DFT results

r2SCAN+SOC run on tetragonal LaVO₄(001) surface (I4₁/a), 11.9 Å slab finished: ionization potential = 7.09 eV
r2SCAN+rVV10 run on BaYNO (Pca21) finished: volume = 20.7 Å³ per atom
GGA-PBEsol run on rhombohedral Co₄Pd₈NiPt₃ (R3m) finished: density = 13.28 g/cm³, mean distance to the nearest neighbour = 2.575 Å, lattice constant a = 5.374 Å, lattice constant c = 25.97 Å, mean distance from Ni to its 12 nearest neighbours = 2.649 Å, mean distance from Pt to its 12 nearest neighbours = 2.676 Å
vdW-DF-cx run on hexagonal MoPt₃Pd₃(0001) surface (P6₃/m), 9.0 Å slab (remark: doubtful: it includes the strain energy of another functional's geometry) finished: surface energy = 2.20 J/m²
r2SCAN+D3(BJ)-ATM run on tetragonal Nb₂Te (P4/nmm), neutral H interstitial defect, 24-atom host supercell, Te-rich regime finished: defect formation energy = -0.32 eV
r²SCAN run on V3Mo (Fm-3m), neutral V vacancy (next to 8 V), 32-atom cell, V-rich finished: defect formation energy = 2.87 eV
r2SCAN+SOC run on Ta5Pt (C2/m), (110) surface, 6.3 Å film finished: work function = 3.90 eV
DFT-LDA run on HfTaSi, (001) film, about 7 Å thick (on the ordered crystal's own axes), with Ti for the outermost Hf finished: calculated band gap = 0.00 eV
PBEsol+DMFT run on monoclinic Ti₂Cr₂C₃(001) surface (C2/m), 4.8 Å slab finished: calculated band gap = 0.00 eV
HSE run on monoclinic Y₂PbTe₄(001) surface (C2/m), 13.6 Å slab finished: electron affinity = 4.93 eV
HSE run on orthorhombic Mg₃In₂Ga(010) surface (Cmmm), 6.8 Å slab (remark: doubtful: it includes the strain energy of another functional's geometry) finished: surface energy = 0.68 J/m²
r²SCAN run on orthorhombic SrCaZr₂O₆ (Pmn2₁) finished: mean electron mass = 0.84 electron masses